{"compound": "C2H6Br5SeTa", "space_group": "Cmc2_1", "system": "under biaxial strain of +1.6% in the (100) plane, other dimensions fixed", "method": "r²SCAN+D3(BJ)", "hole mass (harmonic mean over directions) [m_e]": 2.979, "energy relative to the unstrained cell [meV/atom]": 0.660, "mean in-plane stress, positive in tension [GPa]": 0.306}
{"compound": "V8CrMn", "space_group": "C2/m", "method": "r²SCAN", "density [g/cm³]": 6.737, "mean distance to the nearest neighbour [Å]": 2.469, "lattice constant a [Å]": 11.86, "lattice constant b [Å]": 4.053, "lattice constant c [Å]": 5.333, "β of the conventional cell [°]": 98.45}
{"compound": "L12 CoPt3", "system": "-0.5% axial strain in the [001] direction", "method": "WC", "orbital moment of the most magnetic element [μB]": 0.059}
{"compound": "EuCa2Sn4", "space_group": "Immm", "method": "GGA-PBEsol", "longitudinal speed of sound in a polycrystal [km/s]": 3.348, "transverse speed of sound in a polycrystal [km/s]": 1.784, "elastic Debye temperature [K]": 191.9}